With DD-r2SCAN, we obtain for a vacancy–F defect pair ($\mathrm{V_{O}}$–$\mathrm{F_{O}}$) in monoclinic HfO$_{2}$ (lowest-energy configuration for each charge state) (remark: the pair may not be bound; not checked against measurements) a relaxation volume in charge state +2 with the Fermi level at the valence band maximum of -2.3 Å3 and a relaxation volume of the defect with charge +2, electron chemical potential at the CBM of 0.2 Å3. Calculations on a free-standing 1.72 nm thick (110) film of PtAl [P2$_{1}$3, No. 198] (30 atomic planes, top and bottom Al-terminated, each 0.65 Å from the next Al/Pt plane as cut, 300 K, [001] transport direction, from projections on atom-centered spheres) with r2SCAN yield a G$_{layer}$/G$_{total}$ (ballistic, layer 19 from the top, Al) of 0.5 %, a layer-resolved ballistic conductance fraction (layer 20 from the top, mixed Al–Pt plane) of 3.7 %, a G$_{layer}$/G$_{total}$ (ballistic, layer 21 from the top, Pt) of 3.6 %, a G$_{layer}$/G$_{total}$ (ballistic, layer 22 from the top, Pt) of 3.9 %, a layer-resolved ballistic conductance fraction (layer 23 from the top, mixed Al–Pt plane) of 4.4 % and a G$_{layer}$/G$_{total}$ (ballistic, layer 24 from the top, Al) of 0.6 %. Calculations on the gas-phase dissociative electron attachment e⁻ + C2H6 → C2H5⁻ + H (parent molecule: ethane) with B2GP-PLYP-D3(BJ)//ωB97X-D3(BJ) (remark: not checked against measurements) yield a 0 K thermochemical threshold energy of 4.53 eV. With HSE06 on r2SCAN geometries, we obtain for an O atom (bonded to 1 In and 2 Ga; 3.40 Å from the defect) at an O vacancy holding two H (charge +2; as one H on metal and a hydroxyl; the missing O was bonded to 2 Ga and 1 Zn; nearest metals Ga at 1.9 Å, Ga at 1.9 Å, Zn at 2.6 Å, In at 3.6 Å and Ga at 3.8 Å) in reduced-density amorphous InGaZnO$_{4}$ (ρ = 5.24 g cm⁻³) (remark: such values missed their lab check; a learned potential made the glass) a ¹⁷O quadrupole coupling C_Q (eQV_zz/h) of 3.24 MHz. With r2SCAN-D4/SMD//B3LYP-D4, we obtain for Sn-O bond breaking by HF(aq) in SnO$_{2}$ modeled as a Sn(OH)$_{2}$F-OSn(OH)$_{3}$ cluster (3 added explicit waters, c(etchant) = 1 mol/L, via initial addition of the new group to the metal) (remark: this method missed its lab check; rough, as its top isn't a saddle; the metal has fewer neighbors than in many solids, so may react far more easily than its film; the metal may hold too few waters; ωB97M-V's barriers on metals are below measured ones; forms with a further bridge, which can be much lower, were left out) a free energy of activation ΔG$_{act}$ (25 °C, max. rise from reactants or any prior minimum) of 55.9 kJ mol⁻¹ and a log10 of the reaction rate per bond in 1/s from the Eyring equation at 25 °C with 1 M etchant of 3.0. With ωB97X-D3(BJ), we obtain for gaseous AsOF3⁻ (doublet, anion of: trifluorooxoarsenic) a vibrational zero-point energy of 0.235 eV, a lowest normal-mode frequency (harmonic) of 137 cm-1 and a largest harmonic wavenumber of 956 cm-1. With r2SCAN on HSE06 geometries, we obtain for a H–C defect pair ($\mathrm{H_{i}}$–$\mathrm{C_{O}}$) in monoclinic ZrO$_{2}$ (charge 0, spin 1/2, on the O site with 3 Zr at a mean 2.09 Å, about C1 symmetry, nucleus: H with 1 C at 1.10 Å and 1 Zr at 2.25 Å, part of the defect, 1.1 Å from the atom with the most spin) (remark: this charge is never the stable one) an isotropic hyperfine constant a of the ¹H nucleus of -39.7 MHz, a ¹H anisotropic hyperfine constant b (A∥ = a + 2b) of -16.3 MHz and a spin density integrated over the atom's Voronoi cell of 0.060 electrons. With CCSD(T)//ωB97X-D3(BJ), we obtain for the formation of the CO⁺/Mo(C$_{2}$H$_{4}$)(CO)⁻ ion pair in electron collisions with free Mo(C$_{2}$H$_{4}$)(CO)$_{2}$ molecules (remark: not checked against measurements; some of this molecule's thresholds have a large triples correction; a ground state's spin is unsure) a 0 K thermochemical threshold energy of 15.12 eV. With LAK on r2SCAN+rVV10 geometries, we obtain for Nb-doped 2H-MoSe$_{2}$ (P63/mmc) with 2% of Mo sites substituted (3.2×10²⁰ cm⁻³) (non-SOC calculation, bulk layered phase, ordered array of charge-neutral dopants, undoped lattice constants from r2SCAN+rVV10) (remark: not checked against measurements) a free-hole-to-acceptor ratio p/N$_{A}$ of 1. With RPBE//rev-vdW-DF2, we obtain for the dissociation of adsorbed CH$_{2}$CC into adsorbed CHCC and H on the Ni/Si-terminated NiSi(111) surface an E$_{TS}$ − E$_{IS}$, with the adsorbed reactant as initial state of 0.94 eV. Calculations on CH$_{3}$CHNCH$_{3}$/RhSi(011) (MnP-type, Si-terminated, axes b < a < c) with rev-vdW-DF2 (remark: this method missed its lab check on binding energies) yield a Gibbs free energy change on adsorption (harmonic) at 200 °C and 10 Pa of -0.27 eV, a Gibbs free energy change on adsorption (harmonic) at 300 °C and 10 Pa of -0.01 eV and a Gibbs free energy change on adsorption (harmonic) at 400 °C and 10 Pa of 0.24 eV. Calculations on monoclinic Hf$_{0.25}$Zr$_{0.75}$O$_{2}$ (P21/c) alloyed with Ge at 6.25% of the metal sites (σ = 0, single SQS configuration, Zr$_{23}$Hf$_{7}$Ge$_{2}$O$_{64}$) with r2SCAN+rVV10 yield a mean Born effective charge on Ge atoms of 4.46 e, a mean Born effective charge on Zr atoms of 5.26 e, a mean Born effective charge on Hf atoms of 5.19 e and a mean Born effective charge on O atoms of -2.60 e.